DFT results

Compound	Symmetry	Case	Functional	Remark	Result
Zn2SnSeS3	Cm, No. 8	-	PBEsol	-	harmonic mean of the directional hole effective masses 0.363 m₀; median optical excitation energy 5.120 eV; mixing energy relative to Zn2SnSe4 and Zn2SnS4 in the P-42m structure 2.642 meV per atom
Th2S2SeH2	R-3m	sheet, 1 layer	rVV10	-	harmonic mean of the directional hole effective masses 0.976 m₀
Fe2Si3Ge5As3P5	P1, No. 1	-	PBEsol	doubtful	harmonic mean of the directional hole effective masses 1.961 m₀
PdTeO3	P21/m	-	r²SCAN	-	harmonic mean of the directional hole effective masses 1.554 m₀